Crystal & Symmetry & System & Theory & Result \\
\hline
NaSr3Be3(BO3)3F4 & R3m & - & HSEsol & theoretical smallest valence-to-conduction band separation at the same k-point 6.77 eV; ρ 3.60 g cm⁻³; E_compound − E_competing phases 57 meV/atom \\
(10-17)-oriented Bi2 Sb1 Se1 surface & #166 & - & r2SCAN+rVV10 & electron work function 4.1 eV \\
Lu2ZrO5 & Cmcm & - & the study of doping limits (r2SCAN, against HSE06's band edges) & n-type doping limit below the conduction band minimum 0.83 eV; p-type pinning level E_pin − E_VBM 2.10 eV; lower of the n-type and p-type doping limits 0.83 eV \\
monoclinic double perovskite Sr2MnTeO6 & - & - & r²SCAN & compression modulus 136 GPa \\
(001)-oriented Ge2 O7 Sc2 surface & #14 & - & r²SCAN & γ_surf 0.8 J m⁻² \\
LiGdTe2 (lithium gadolinium telluride) & #166 & - & r2SCAN+rVV10 & elongation ratio of the Wulff shape 1; flatness of the Wulff construction 1.66; Wulff area ratio A_{hkl}/A_total for the dominant form 45 %; average surface energy of the equilibrium crystal shape 0.46 J m⁻²; formation energy of a 5 nm nanoparticle -1.387 eV atom⁻¹; sphericity (Wulff construction) 0.85 \\
Ba16Cu15InO24 & Cm & - & r2SCANh & ΔH_f -1.8 eV atom⁻¹ \\
Eu2PBr2 & P-3m1 & - & r2SCAN+rVV10 & exfoliation energy 12.4 meV Å⁻²; non-dispersion part of the exfoliation energy 2.03 meV Å⁻² \\
InSn2S4 (indium tin sulfide) & #65 & - & r2SCAN+rVV10 & ρ 4.78 g cm⁻³; E_compound − E_competing phases 56 meV/atom; crystal binding energy relative to isolated atoms 3.66 eV atom⁻¹; density of states at the Fermi level 0.25 per eV per atom \\
Ti5Sn2N3 & R-3m & (01-18) surface & r²SCAN & electron work function 3.5 eV \\
CaHg7Zn8S16 & P1 & (321) surface & r²SCAN & γ_surf 0.3 J m⁻² \\
Cs2 Ge1 Se3 & #12 & - & r²SCAN & ΔH_f -1.1 eV atom⁻¹ \\